Calculated properties

- clean GaAs(111)B-2×2, neutral O atom on As's site, 1.66 nm² cell: r2SCAN+rVV10 (remark: includes a rearrangement of the surface; the dopant has lost some of that site's bonds) mean length of the O atom's bonds to the host (in an adatom's place) 1.85 Å, mean length of the O atom's bonds to the host (in the top atomic layer (a site that bears an adatom)) 2.00 Å